Calculated properties

| crystal | symmetry | theory | energy relative to the I-4m2 structure [meV/atom] |
|---|---|---|---|
| TiGeO$_4$ | Cmmm | PET-OMAD-S (machine-learned potential) | -45.82 |
| ZrSnO4 | C2/c | PET-OMAD-S (machine-learned potential) | -36.75 |